Simulation summary

| Crystal | Case | Theory | Remark | Result |
|---|---|---|---|---|
| methylated a-SiO2 slab modeling SiOCH, bearing 2.8 Si-CH3 groups and 1.4 OH groups per nm² | GeH4 adsorbed, simulation cell cross-section 1.45 nm² | transition-state theory on rev-vdW-DF2//r²SCAN+rVV10 | not checked against measurements; one patch of a glass that a learned potential made; the slab may have a lower form | k_B T² d ln k_des/dT for molecular desorption at 250 °C 0.17 eV; log10 k_des (k_des in s⁻¹) for desorption of the intact molecule at 150 °C 11.7; log10 k_des (k_des in s⁻¹) for desorption of the intact molecule at 250 °C 12.2; log10 k_des (k_des in s⁻¹) for desorption of the intact molecule at 350 °C 12.4; log10 k_des (k_des in s⁻¹) for desorption of the intact molecule at 450 °C 12.6 |
| amorphous Si3N4 with 4.3 NH2 and 4.3 NH per nm² | MoO2Cl2 adsorbed on a full inhibitor layer of benzenethiol (bound by PhSH + NH2* → C6H5S* + NH3; 3.4 per nm²), less one molecule per cell,, 1.16 nm² cell | transition-state theory on ωB97M-V//r²SCAN+rVV10 | not checked against measurements; one patch of a glass that a learned potential made; the slab has a lower form; with estimated vibrations | k_B T² d ln k_des/dT for molecular desorption at 400 °C 1.04 eV; log10 k_des (k_des in s⁻¹) for desorption of the intact molecule at 250 °C 7.2; log10 k_des (k_des in s⁻¹) for desorption of the intact molecule at 400 °C 9.5; log10 k_des (k_des in s⁻¹) for desorption of the intact molecule at 550 °C 10.9 |
| clean W(110) surface | 1-hexene adsorbed, simulation cell cross-section 1.13 nm² | transition-state theory on optB88-vdW//r²SCAN+rVV10 | not checked against measurements | k_B T² d ln k_des/dT for molecular desorption at 250 °C 2.02 eV; log10 k_des (k_des in s⁻¹) for desorption of the intact molecule at 150 °C -4.8; log10 k_des (k_des in s⁻¹) for desorption of the intact molecule at 250 °C -0.2; log10 k_des (k_des in s⁻¹) for desorption of the intact molecule at 350 °C 2.9; log10 k_des (k_des in s⁻¹) for desorption of the intact molecule at 450 °C 5.1 |